Si(110) slab with H atoms on the remaining surface sites, band of the Si-H stretch of SiH bonded to three Si (2 modes per cell) beside the reacting site before the step PH3(g) → PH2* + H* (at two bonded surface atoms (bare Si and bare Si)), supercell cross-section 1.3 nm² by rev-vdW-DF2 (remark: not checked against measurements) => per-cell infrared absorption intensity for light polarized normal to the surface 20 km/mol
alpha-cristobalite SiO2 (101) surface carrying 4.9 × 10¹⁴ single silanols/cm², band of the rock of CH3 bonded to N (mixed with the antisymmetric deformation of CH3 bonded to N; the highest in wavenumber of 3 such; 3 modes per cell) at the reacting site after the step Ge-O-H* + Hf(NMe2)4 → Ge-O-Hf(NMe2)3* + HNMe2 (earlier: GeCl4 binds at O-H and loses Cl as HCl, then H2O replaces the grafted group's Cl with OH, releasing HCl (three times)), supercell cross-section 1.6 nm² by r2SCAN+rVV10 (remark: not checked against measurements; the product may have lower forms) => per-cell infrared absorption intensity for light polarized normal to the surface 18 km/mol
hydroxylated (0001) surface of hexagonal La2O3 with 10.0 OH groups per square nanometer, band of the Hf-O stretch of O bonded to Hf and three La (mixed with the La-O stretch of O bonded to Hf and three La; one mode per cell) at the reacting site before the step O-HfCl3* + H2O → O-HfCl2(OH)* + HCl (earlier: HfCl4 binds at O-H and loses Cl as HCl), supercell cross-section 1.2 nm² by r2SCAN+rVV10 (remark: not checked against measurements; one of several forms of this termination) => per-cell infrared absorption intensity for light polarized normal to the surface 77 km/mol
amorphous InGaZnO4 surface carrying 6.9 × 10¹⁴ OH/cm², band of the Ga-O stretch of OH bonded to Ga (one mode per cell) at the reacting site before the step O-AlCl2* + H2O → O-AlCl(OH)* + HCl (earlier: AlCl3 monomer binds at O-H and loses Cl as HCl), supercell cross-section 1.2 nm² by DFT (PBEsol) (remark: not checked against measurements; one small patch, and a learned potential made the glass; rough, from few k-points) => IR band intensity per simulation cell (sum over both field directions parallel to the surface) 220 km/mol
hydroxylated α-Al2O3(0001), with 15.3 bridging OH per nm², band of the bend of CH bonded to two C (mixed with the C-C stretch of CH bonded to two C; the 4th highest in wavenumber of 9 such; one mode per cell) at the reacting site after the step O-H* + SiPh(OMe)3 → O-SiPh(OMe)2* + MeOH, 1.4 nm² cell by rev-vdW-DF2 (remark: not checked against measurements; the product may have lower forms) => per-cell infrared absorption intensity for light polarized normal to the surface 1.6 km/mol
bare p(2x2) Ge(100) slab with buckled Ge–Ge dimers, band of the symmetric Si-C stretch of CH3 bonded to Si (one mode per cell) at the reacting site after the step SiMe3(NMe2) → SiMe3* + NMe2*, supercell cross-section 1.3 nm² by DFT (PBEsol) (remark: not checked against measurements; the product may have lower forms) => per-cell infrared absorption intensity for light polarized normal to the surface 4.2 km/mol
hydroxylated monoclinic HfO2(001), with 7.6 bridging OH per nm², band of the bend of OH bonded to two Hf (the 3rd highest in wavenumber of 4 such; 3 modes per cell) at the reacting site after the step O-H* + MoO2Cl2 → O-MoO2Cl* + HCl, 1.1 nm² cell by r2SCAN+rVV10 (remark: not checked against measurements; the product may have lower forms) => per-cell infrared absorption intensity for light polarized normal to the surface 22 km/mol
(0001) surface of β-Si3N4 bearing 6.0 NH2 and 6.0 NH per square nanometer, band of the twist of BH2 bonded to B and N (one mode per cell) at the reacting site after the step N-H* + B2H6 → N-B2H5* + H2, supercell cross-section 1.5 nm² by DFT (PBEsol) (remark: not checked against measurements; the product may have lower forms; rough, from few k-points) => IR band intensity per simulation cell (sum over both field directions parallel to the surface) 38 km/mol
bare Ru(0001) surface, band of the bend of CH bonded to two C and Ru (the 6th highest in wavenumber of 6 such; 2 modes per cell) at the reacting site before the step C5H5* + H* → CpH (earlier: CpH dissociates at a bond to H), supercell cross-section 1.0 nm² by r2SCAN+rVV10 (remark: not checked against measurements) => per-cell infrared absorption intensity for light polarized normal to the surface 14 km/mol
bare Cu(111), band of the Mo-O stretch of O bonded to Mo (one mode per cell) at the reacting site after the step MoOCl4 → MoOCl3* + Cl*, 0.9 nm² cell by DFT (PBEsol) (remark: not checked against measurements; the product may have lower forms) => per-cell infrared absorption intensity for light polarized normal to the surface 24 km/mol
fully OH-covered Si-face 4H-SiC(0001) surface (one OH on each surface Si), band of the bend of OH bonded to Mo and Si (the lower in wavenumber of 2 such; one mode per cell) at the reacting site after the step O-H* + MoO2Cl2 → O-MoO2Cl* + HCl, supercell cross-section 1.0 nm² by r2SCAN+rVV10 (remark: not checked against measurements; an idealized termination; the product may have lower forms) => per-cell infrared absorption intensity for light polarized normal to the surface 14 km/mol
clean InP(110) slab, band of the In-O stretch of O bonded to In and Mo (one mode per cell) at the reacting site after the step MoO2Cl2 → MoO2Cl* + Cl*, supercell cross-section 1.5 nm² by rev-vdW-DF2 (remark: not checked against measurements; the product may have lower forms) => per-cell infrared absorption intensity for light polarized normal to the surface 0.0 km/mol
bare Al(111) surface, band of the torsion of CH3 bonded to N (one mode per cell) at the reacting site after the step SiMe3(NMe2) → SiMe3* + NMe2*, supercell cross-section 1.1 nm² by DFT (PBEsol) (remark: not checked against measurements; the product may have lower forms) => per-cell infrared absorption intensity for light polarized normal to the surface 0.6 km/mol
bare Mo(110) surface, band of the bend of SiH bonded to three Mo (the lower in wavenumber of 2 such; one mode per cell) at the reacting site before the step SiH3* → SiH2* + H* (earlier: SiH4 dissociates at its bond to H), supercell cross-section 1.1 nm² by DFT (PBEsol) (remark: not checked against measurements) => per-cell infrared absorption intensity for light polarized normal to the surface 1.4 km/mol